{"formula": "rhombohedral Al₃Rh₄Zr", "sg": "R3̄m", "xc": "r2SCAN", "reflectance dip wavelength [nm]": 400, "reflectance R(λ_dip) [%]": 40}
{"formula": "Ca2Ag7Zn", "sg": "P-4m2", "xc": "r2SCAN", "small-sphere absorption in water over the 400–700 nm range [μm²/μm³]": 36, "small-sphere absorption in water over the 700–1350 nm range [μm²/μm³]": 3.2}
{"formula": "rhombohedral O₁₂Tl₆W", "sg": "R3̄", "xc": "r2SCAN", "calculated E_g^dir (with SOC) [eV]": 0.56}
{"formula": "cubic AuBiPdPt", "sg": "F4̄3m", "xc": "r2SCAN", "small-sphere absorption in water over the 400–700 nm range [μm²/μm³]": 14, "small-sphere absorption in water over the 700–1350 nm range [μm²/μm³]": 6.3}
{"formula": "monoclinic AsBaCuSe₃", "sg": "P2₁/m", "xc": "r2SCAN+rVV10", "calculated density [g/cm3]": 5.72}
{"formula": "tetragonal AgBr₄GaHg", "sg": "I4̄", "xc": "r2SCAN+rVV10", "ΔE(VB1–VB2) [eV]": 1.09}
{"formula": "orthorhombic Ge₃InY₄", "sg": "Pmm2", "xc": "r2SCAN", "number of electrons in occupied 4s states per Ge atom": 1.3, "centroid of the occupied Ge 4s PDOS (E_F = 0) [eV]": -8.69, "number of electrons in occupied 4p states per Ge atom": 3.0, "centroid of the occupied Ge 4p PDOS (E_F = 0) [eV]": -2.63}
{"formula": "KErSnCl6", "sg": "P312", "xc": "r2SCAN+rVV10", "in-plane (ab) electron effective mass [m_e]": 2.4, "electron effective mass along [001] [m_e]": 3.5}
{"formula": "monoclinic CrFLaO₄", "sg": "C2/m", "xc": "r2SCAN", "stiffness coefficient c46 [GPa]": 1.2}
{"formula": "Y4Bi2N", "sg": "I4/mmm", "xc": "r2SCAN+rVV10", "mean net atomic charge of Y from Bader analysis [e]": 1.51, "mean net atomic charge of Bi from Bader analysis [e]": -2.01, "mean net atomic charge of N from Bader analysis [e]": -2.03}
{"formula": "orthorhombic IrRu₃Ti₄", "sg": "Pmmm", "xc": "r2SCAN", "worst-axis resistivity scaling figure of merit ρ_0 × λ [×10⁻¹⁶ Ω m²]": 22.6}
{"formula": "trigonal PtSeTe", "sg": "P3m1", "xc": "HSE06", "calculated E_gap [eV]": 0.00}
{"formula": "Sc5HfAs6", "sg": "C2/m", "xc": "r2SCAN", "modulus of rigidity [GPa]": 67.2, "modulus of elasticity [GPa]": 164, "Poisson's ratio": 0.22, "calculated density [g/cm3]": 5.81, "bulk modulus (K) [GPa]": 98.6, "universal anisotropy index A^U": 0.40}
{"formula": "orthorhombic CoLaMg₂", "sg": "Cmcm", "xc": "r2SCAN", "formation energy per atom [eV per atom]": -0.01}
{"formula": "Sr4As2Te", "sg": "Fd-3m", "xc": "r2SCAN+rVV10 shifted to the HSE06 gap", "long-wavelength refractive index": 2.28, "high-frequency dielectric constant": 5.21, "RI at 589 nm": 2.55, "direct absorption onset at α = 1 μm⁻¹ [eV]": 2.66, "calculated absorption threshold measured from the band-gap energy [eV]": 0.79, "direct absorption onset at α = 10 μm⁻¹ [eV]": 2.90}
{"formula": "Ag3SbSe3", "sg": "P21/c", "xc": "r2SCAN", "mean atoms-in-molecules (AIM) basin volume for Ag [Å³]": 20.7, "mean atoms-in-molecules (AIM) basin volume for Sb [Å³]": 26.7, "mean atoms-in-molecules (AIM) basin volume for Se [Å³]": 27.9}
{"formula": "trigonal CeNiO₈V₂", "sg": "P3̄m1", "xc": "r2SCAN+U", "magnetisation μ_0M [T]": 0.14}
{"formula": "hexagonal AtLiO₃", "sg": "P6₃", "xc": "r2SCAN", "nearest-neighbour At–O distance [angstrom]": 1.97, "nearest-neighbour Li–O distance [angstrom]": 2.07}
{"formula": "orthorhombic FeO₅Sr₂Y", "sg": "Cmc2₁", "xc": "r2SCAN", "average spin moment per Fe atom including induced moments [μ_B]": 4.85}
{"formula": "InHfNbO6", "sg": "P-31c", "xc": "r2SCAN with spin–orbit coupling", "r2SCAN E_g w/ SOC [eV]": 3.24}
{"formula": "orthorhombic CTi₂", "sg": "Pbcn", "xc": "r2SCAN", "number of electrons in occupied 3d states per Ti atom": 2.8, "centroid of the occupied Ti 3d PDOS (E_F = 0) [eV]": -1.88, "number of electrons in occupied 2p states per C atom": 3.4, "centroid of the occupied C 2p PDOS (E_F = 0) [eV]": -3.40}
{"formula": "Mg5Au4Ga", "sg": "P4/mmm", "xc": "r2SCAN", "unscreened Drude plasma energy [eV]": 8.12, "lowest of the three principal unscreened plasma energies [eV]": 7.48, "energy of the lowest-lying plasmon [eV]": 8.76, "plasmonic quality factor −ε_1/ε_2 at 633 nm": 2.6, "solar absorptance at zero transmittance [%]": 13, "light transmittance τ_v of a 10 nm layer [%]": 25}
{"formula": "BaCuPuS3", "sg": "Cmcm", "xc": "r2SCAN", "nearest-neighbour Cu–S distance [angstrom]": 2.32, "nearest-neighbour Pu–S distance [angstrom]": 2.77, "nearest-neighbour Ba–S distance [angstrom]": 3.15}
{"formula": "triclinic In₃La₂Ru₂", "sg": "P1̄", "xc": "r2SCAN", "worst-axis resistivity scaling figure of merit ρ_0 × λ [×10⁻¹⁶ Ω m²]": 54.1}
{"formula": "monoclinic KMoO₈P₂", "sg": "P2₁/c", "xc": "r2SCAN+U", "V_zz at the K nucleus [×10²¹ V/m²]": 2.07, "EFG asymmetry (K)": 0.43, "unsigned quadrupole coupling constant (QCC) of K [MHz]": 3.02, "highest zero-field quadrupole resonance frequency of the K nuclei [MHz]": 1.56, "V_zz at the Mo nucleus [×10²¹ V/m²]": 3.23, "EFG asymmetry (Mo)": 0.72}
{"formula": "orthorhombic Co₂GaGeMn₂", "sg": "Pmc2₁", "xc": "r2SCAN", "unsigned quadrupole coupling constant (QCC) of Ge [MHz]": 41.2, "highest zero-field quadrupole resonance frequency of the Ge nuclei [MHz]": 6.81}
{"formula": "rhombohedral Bi₂Po₂Se", "sg": "R3̄m", "xc": "r2SCAN+rVV10", "mean atoms-in-molecules (AIM) basin volume for Bi [Å³]": 27.4, "mean atoms-in-molecules (AIM) basin volume for Po [Å³]": 42.6, "mean atoms-in-molecules (AIM) basin volume for Se [Å³]": 30.8}
{"formula": "cubic GaMg₃Pt₂", "sg": "Fd3̄m", "xc": "r2SCAN", "calculated E_gap [eV]": 0.00}
{"formula": "monoclinic Cu₂La₂Zn", "sg": "C2/c", "xc": "r2SCAN", "Drude plasma frequency [eV]": 2.89, "root mean square (RMS) electron velocity on the Fermi surface [×10⁵ m/s]": 2.93, "resistivity–mean free path product (ρλ) [×10⁻¹⁶ Ω m²]": 18.6, "ω_p,min [eV]": 2.51, "largest principal value of ω_p [eV]": 3.35, "ρ × λ (best axis) [×10⁻¹⁶ Ω m²]": 14.0}
{"formula": "orthorhombic CaInS₄Yb", "sg": "Pnma", "xc": "r2SCAN+rVV10", "magnetization M [μ_B/atom]": 0.00}
{"formula": "rhombohedral CdCs₆F₈", "sg": "R3̄", "xc": "r2SCAN shifted to the HSE06 gap", "direct absorption onset at α = 1 μm⁻¹ [eV]": 7.07, "calculated absorption threshold measured from the band-gap energy [eV]": 0.20, "direct absorption onset at α = 10 μm⁻¹ [eV]": 7.96, "direct absorption coefficient at 589 nm [per μm]": 0.00, "theoretical maximum power conversion efficiency of a 0.5 μm thick solar cell from direct absorption [%]": 0.0}
{"formula": "tetragonal LaZn₁₂", "sg": "I4/mmm", "xc": "r2SCAN", "mean net atomic charge of La from Bader analysis [e]": 1.36, "mean net atomic charge of Zn from Bader analysis [e]": -0.11}